1. Mo$_{3}$VS$_{8}$ in P$\bar{6}$m2, No. 187, biaxially strained by +1.5% in the (0001) plane: MS-B86bl net magnetic moment μ 0.08 μB per atom
2. HgCoC4N4Se4 in I-4, +0.8% biaxial strain in the (001) plane: LDA net magnetic moment μ 0.21 μB per atom
3. Ir$_{2}$CoAl$_{4}$ in P4/mmm, No. 123: r²SCAN net magnetic moment μ 0.09 μB per atom
4. Rh$_{3}$Ni$_{3}$Cu in Cm, No. 8: r²SCAN net magnetic moment μ 0.67 μB per atom
5. Co$_{3}$Pt$_{2}$PdNi$_{2}$ in Pmmm, No. 47, under uniaxial strain of +1.2% in the [001] direction: LDA net magnetic moment μ 1.02 μB per atom
6. CoAg in R$\bar{3}$m, No. 166, (0001)-plane biaxial strain: +1.6%, cell clamped out of plane: r²SCAN-L net magnetic moment μ 0.88 μB per atom
7. Ta$_{3}$FeCo$_{7}$Sn in R3m, No. 160: PBEsol net magnetic moment μ 0.37 μB per atom
8. LaCoSi in P4/nmm, No. 129: PBEsol+SOC net magnetic moment μ 0.10 μB per atom
9. Ti$_{2}$CoCu in P4/mmm, No. 123: r²SCAN+rVV10 (remark: doubtful) net magnetic moment μ 0.01 μB per atom
10. Mn$_{2}$C in Pnnm, No. 58: v2-sregTM net magnetic moment μ 1.29 μB per atom
11. MnPtNi$_{2}$ in P4/mmm, No. 123, using the MnPtPd$_{2}$ cell parameters: r²SCAN net magnetic moment μ 1.47 μB per atom
12. MnCo$_{2}$B$_{4}$ in Immm, No. 71, ↑↓↑↓ spin order: HSE06 net magnetic moment μ 0.00 μB per atom